Simulation summary

With DFT-r2SCAN, we obtain for NbAuB (Cmcm) a B–B nearest-neighbor distance of 1.72 Å, a minimum niobium–boron bond distance d_min of 2.36 Å and a minimum gold–boron bond distance d_min of 2.74 Å.

With DFT-r2SCAN, we obtain for tetragonal Sc₄Ir₃Pd (P4/mmm) a minimum scandium–iridium bond distance d_min of 2.79 Å and a minimum scandium–palladium bond distance d_min of 2.81 Å.

With DFT-r2SCAN, we obtain for orthorhombic Nb₃CSb (Cmcm) a minimum niobium–carbon bond distance d_min of 2.15 Å and a minimum niobium–antimony bond distance d_min of 2.87 Å.

With DFT-r2SCAN, we obtain for trigonal CAS2 (P-3c1) a minimum silicon–oxygen bond distance d_min of 1.58 Å, a minimum aluminum–oxygen bond distance d_min of 1.70 Å and a minimum calcium–oxygen bond distance d_min of 2.42 Å.

Calculations on tetragonal TiIrPtZn (I-4m2) with DFT-r2SCAN yield a minimum iridium–zinc bond distance d_min of 2.68 Å, a minimum titanium–iridium bond distance d_min of 2.68 Å and a minimum titanium–platinum bond distance d_min of 2.68 Å.

Calculations on monoclinic CaIrGaAl (C2/m) with DFT-r2SCAN yield a minimum iridium–aluminum bond distance d_min of 2.50 Å, a minimum iridium–gallium bond distance d_min of 2.56 Å and a minimum calcium–iridium bond distance d_min of 2.91 Å.

With DFT-r2SCAN, we obtain for Mg2CuIn8 (P4/mmm) a minimum copper–indium bond distance d_min of 2.76 Å, an In–In nearest-neighbor distance of 3.18 Å and a minimum magnesium–indium bond distance d_min of 3.20 Å.

Calculations on Ce2O2IBr (P4mm) with r²SCAN+U yield a minimum cerium–oxygen bond distance d_min of 2.36 Å, a minimum cerium–bromine bond distance d_min of 3.29 Å and a minimum cerium–iodine bond distance d_min of 3.46 Å.

With DFT-r2SCAN, we obtain for SrMn4S8 (R-3m) a minimum manganese–sulfur bond distance d_min of 2.37 Å and a minimum strontium–sulfur bond distance d_min of 2.97 Å.

With DFT-r2SCAN, we obtain for HfZrNi4Ga2 (P-6m2) a minimum nickel–gallium bond distance d_min of 2.43 Å, a minimum hafnium–nickel bond distance d_min of 2.67 Å and a minimum zirconium–nickel bond distance d_min of 2.69 Å.

Calculations on orthorhombic Y₃RhPt₂ZnIn₂ (Amm2) with DFT-r2SCAN yield a minimum rhodium–zinc bond distance d_min of 2.60 Å, a minimum rhodium–indium bond distance d_min of 2.74 Å, a minimum platinum–zinc bond distance d_min of 2.83 Å, a minimum yttrium–rhodium bond distance d_min of 2.90 Å and a minimum yttrium–platinum bond distance d_min of 2.95 Å.

Calculations on Eu3Mn2CmO8 (Amm2) with r²SCAN+U yield a minimum manganese–oxygen bond distance d_min of 1.89 Å, a nearest-neighbour distance d(Cm–O) of 2.27 Å and a minimum europium–oxygen bond distance d_min of 2.31 Å.

Calculations on rhombohedral Zr₂Ir₃Sn₂ (R3m) with DFT-r2SCAN yield a minimum zirconium–iridium bond distance d_min of 2.72 Å and a minimum iridium–tin bond distance d_min of 2.75 Å.

Calculations on Y2Zr4Ga3N3 (C2/c) with DFT-r2SCAN yield a minimum zirconium–nitrogen bond distance d_min of 2.24 Å, a minimum yttrium–nitrogen bond distance d_min of 2.44 Å and a minimum zirconium–gallium bond distance d_min of 2.89 Å.

Calculations on monoclinic Sr₂LuTaO₆ (P2₁/c) with DFT-r2SCAN yield a minimum tantalum–oxygen bond distance d_min of 1.99 Å, a minimum lutetium–oxygen bond distance d_min of 2.19 Å and a minimum strontium–oxygen bond distance d_min of 2.52 Å.

Calculations on cubic Th₆IrCl₁₅ (Im-3m) with r²SCAN+rVV10 yield a minimum thorium–chlorine bond distance d_min of 2.80 Å and a minimum thorium–iridium bond distance d_min of 2.80 Å.

With DFT-r2SCAN, we obtain for tetragonal MnRh₅Pd₂ (I4/mmm) a minimum manganese–rhodium bond distance d_min of 2.66 Å, a Rh–Rh nearest-neighbor distance of 2.66 Å and a Pd–Pd nearest-neighbor distance of 2.70 Å.

Calculations on MnNi14Zn (Amm2) with DFT-r2SCAN yield a Ni–Ni nearest-neighbor distance of 2.46 Å, a minimum nickel–zinc bond distance d_min of 2.46 Å and a minimum manganese–nickel bond distance d_min of 2.47 Å.

With DFT-r2SCAN, we obtain for PtZnSn (F-43m) a minimum platinum–tin bond distance d_min of 2.67 Å and a minimum platinum–zinc bond distance d_min of 2.67 Å.

With r²SCAN+rVV10, we obtain for monoclinic La₃Si₃Cl₂ (C2/m) a Si–Si nearest-neighbor distance of 2.37 Å and a minimum lanthanum–chlorine bond distance d_min of 2.88 Å.

With DFT-r2SCAN, we obtain for rhombohedral Zr₂Be₁₇ (R-3m) a Be–Be nearest-neighbor distance of 2.11 Å and a minimum zirconium–beryllium bond distance d_min of 2.65 Å.

With DFT-r2SCAN, we obtain for trigonal ordered Ba₁.₅Ca₀.₅TcN₃ (P-3m1) a minimum technetium–nitrogen bond distance d_min of 1.77 Å, a minimum calcium–nitrogen bond distance d_min of 2.44 Å and a minimum barium–nitrogen bond distance d_min of 2.79 Å.

Calculations on MnPd6Te (P4/mmm) with DFT-r2SCAN yield a minimum manganese–palladium bond distance d_min of 2.77 Å, a Pd–Pd nearest-neighbor distance of 2.77 Å and a minimum palladium–tellurium bond distance d_min of 2.81 Å.

With r²SCAN+U, we obtain for DyNi(SO4)(OH)3 (Pnma) a minimum hydrogen–oxygen bond distance d_min of 0.97 Å, a minimum sulfur–oxygen bond distance d_min of 1.47 Å, a minimum nickel–oxygen bond distance d_min of 2.02 Å and a minimum dysprosium–oxygen bond distance d_min of 2.27 Å.

Calculations on tetragonal yttrium diselenide (P4/nmm) with DFT-r2SCAN yield a Se–Se nearest-neighbor distance of 2.88 Å and a minimum yttrium–selenium bond distance d_min of 2.97 Å.

With DFT-r2SCAN, we obtain for HfTiSi2 (Pmn21) a Si–Si nearest-neighbor distance of 2.42 Å, a minimum titanium–silicon bond distance d_min of 2.57 Å and a minimum hafnium–silicon bond distance d_min of 2.67 Å.

With DFT-r2SCAN, we obtain for tetragonal In₂Al (I4/mcm) an Al–Al nearest-neighbor distance of 2.79 Å and a minimum indium–aluminum bond distance d_min of 3.02 Å.

With DFT-r2SCAN, we obtain for monoclinic cadmium orthoarsenate (P2₁/c) a minimum arsenic–oxygen bond distance d_min of 1.68 Å and a minimum cadmium–oxygen bond distance d_min of 2.12 Å.

With DFT-r2SCAN, we obtain for tetragonal MnCoGa (I4mm) a minimum cobalt–gallium bond distance d_min of 2.51 Å and a minimum manganese–cobalt bond distance d_min of 2.53 Å.

With r²SCAN+U, we obtain for Li2FeV(PO4)2F2 (P-1) a minimum phosphorus–oxygen bond distance d_min of 1.52 Å, a minimum lithium–fluorine bond distance d_min of 1.89 Å, a minimum vanadium–oxygen bond distance d_min of 1.94 Å and a minimum iron–oxygen bond distance d_min of 1.96 Å.

Calculations on monoclinic Mg₂Sn₂Bi (P2₁/m) with r²SCAN+rVV10 yield a minimum magnesium–tin bond distance d_min of 3.02 Å and a minimum magnesium–bismuth bond distance d_min of 3.10 Å.

With r²SCAN+U+rVV10, we obtain for CsHoMnCl6 (P312) a minimum manganese–chlorine bond distance d_min of 2.55 Å, a minimum holmium–chlorine bond distance d_min of 2.62 Å and a minimum cesium–chlorine bond distance d_min of 3.43 Å.